{"formula": "PbZn3Se2Te2", "sg": "Amm2", "xc": "LAK", "calculated direct gap Eg,dir [eV]": 1.657}
{"formula": "HgB2C8P8", "sg": "No. 164", "xc": "r2SCAN+D3(BJ)", "softest optical mode frequency at q = 0 (negative if unstable) [cm-1]": -50.62}
{"formula": "CsZnP", "sg": "No. 194", "xc": "GGA-PBEsol", "V/N [Å³/atom]": 27.2}
{"formula": "CaIr3B", "sg": "No. 221", "xc": "r²SCAN", "softest optical mode frequency at q = 0 (negative if unstable) [cm-1]": 64.23}